Compound; Space group; Theory; Result
trigonal RbScVBr6; P-31c, trigonal; r2SCAN+U+rVV10 shifted to the HSE06 gap; "ordinary refractive index at 589 nm 1.86; index of refraction along c at a wavelength of 589 nm 1.81"
monoclinic CuHgPu2O8; Pm, monoclinic; r2SCAN shifted to the HSE06 gap; "principal refractive index at 589 nm (46° from a) 2.45; principal index of refraction at λ = 589 nm with vibration direction 43° from c 2.77; refractive index along the b axis at 589 nm 3.24"
orthorhombic C7H6CuN4; Cmcm, orthorhombic; r2SCAN+rVV10 shifted to the HSE06 gap; "refractive index na at 589 nm 1.77; refractive index along the b axis at 589 nm 1.62; index of refraction along c at a wavelength of 589 nm 1.87"
rhombohedral CrWF6; R-3, rhombohedral; r2SCAN+U shifted to the HSE06 gap; "ordinary refractive index at 589 nm 1.72; index of refraction along c at a wavelength of 589 nm 1.75"
triclinic C8H18Cl4Si2; P-1, triclinic; r2SCAN+rVV10 shifted to the HSE06 gap; "principal index of refraction at λ = 589 nm with vibration direction 22° from c 1.67; 589 nm refractive index along an indicatrix axis inclined at 17° to b 1.68; RI at 589 nm (almost normal to the bc plane) 1.70"
hexagonal Ba2Cd2As2O; P63/mmc, hexagonal; r2SCAN+rVV10 shifted to the HSE06 gap; "ordinary refractive index at 589 nm 3.67; index of refraction along c at a wavelength of 589 nm 2.96"
trigonal Cs2PdC2; P-3m1, trigonal; r2SCAN shifted to the HSE06 gap; "ordinary refractive index at 589 nm 2.12; index of refraction along c at a wavelength of 589 nm 3.14"
monoclinic Bi2GaS4Cl; C2/m, monoclinic; r2SCAN+rVV10 shifted to the HSE06 gap; "refractive index at 589 nm nearly normal to the ab plane 3.15; principal refractive index at 589 nm (6° from a) 3.40; refractive index along the b axis at 589 nm 3.46"
monoclinic CsCoMnCl6; C2, monoclinic; r2SCAN+U+rVV10 shifted to the HSE06 gap; "principal index of refraction at λ = 589 nm with vibration direction 16° from c 1.89; principal refractive index at 589 nm (18° from a) 2.19; refractive index along the b axis at 589 nm 2.34"
orthorhombic silicon monotelluride (SiTe); Cmc21, orthorhombic; r2SCAN+rVV10 shifted to the HSE06 gap; "refractive index na at 589 nm 3.73; refractive index along the b axis at 589 nm 3.78; index of refraction along c at a wavelength of 589 nm 2.52"
triclinic MgSO4·5H2O; P-1, triclinic; r2SCAN+rVV10 shifted to the HSE06 gap; "principal index of refraction at λ = 589 nm with vibration direction 7° from c 1.50; 589 nm refractive index along an indicatrix axis inclined at 12° to b 1.51; RI at 589 nm (almost normal to the bc plane) 1.52"
K2Mn2(P2O7)F2; Pbcn; r2SCAN+U shifted to the HSE06 gap; "refractive index na at 589 nm 1.58; refractive index along the b axis at 589 nm 1.59; index of refraction along c at a wavelength of 589 nm 1.59"